[DFT (PBE)] Co₂GdSi₂ (space group I4/mmm), [001] axis strained by +2.4%, remaining dimensions unchanged: net magnetic moment = 1.42 μB/atom